Simulation summary

LDA predicts that orthorhombic ordered Hf0.5Ti0.5Ge [Amm2] has a formation enthalpy of -0.54 eV per atom.

PBE gives orthorhombic CoFeNi2Pd2Pt2 [Pmmm] (1/1 superlattice) a V/N of 13.5 Å³ per atom.

LDA gives monoclinic Al2Ga2NP3 [Cm] (2/2 superlattice) a crystallographic density D_x of 3.499 g/cm³, a mean nearest-neighbor separation of 2.101 Å, a lattice parameter a of 10.35 Å, a b-axis length of 7.315 Å, a lattice parameter c of 7.539 Å and an angle between the a and c axes of the conventional cell of 91.97 deg.

r²SCAN gives NaAgCl2 [P4/mmm] (3 + 3 superlattice) a crystallographic density D_x of 3.897 g/cm³, a mean nearest-neighbor separation of 2.769 Å, a lattice parameter a of 3.930 Å, a lattice parameter c of 16.70 Å, an average distance d_avg from Ag to the 6 nearest atoms of 2.776 Å and an average distance d_avg from Na to the 6 nearest atoms of 2.785 Å.

PBE gives orthorhombic Co2Ge2NiPtSi2 [Pmm2] (1/1 superlattice) (remark: doubtful) a N(E) within ~0.4 eV of E_F of 0.478 states/eV per atom and a spin polarization P close to the Fermi level of -22.96 %.

PBEsol gives monoclinic CNTa2W2 [P2/m] a formation enthalpy of -0.48 eV per atom.

r²SCAN gives trigonal ordered Nb0.5Ta0.5S0.75Te0.75Se0.5 [P3m1] (remark: doubtful: it includes the strain energy of another functional's geometry) a formation enthalpy of -0.82 eV per atom.

PBEsol gives GeNiTi half-Heusler a formation enthalpy of -0.74 eV per atom.

PBEsol gives trigonal ordered Cd0.5Hg0.5Se [P3m1] (4/4 superlattice) a theoretical energy gap of 0.00 eV.

revTPSS predicts that rhombohedral BiO3Ru [R3c] has a theoretical energy gap of 0.00 eV.

PBE gives monoclinic Ge2PdPt [P21/c] (2/2 superlattice) a V/N of 16.7 Å³ per atom.

PBE+D3(BJ) gives an atomically thin sheet of SbScSe2Te (remark: doubtful) an electron affinity χ of 4.00 eV.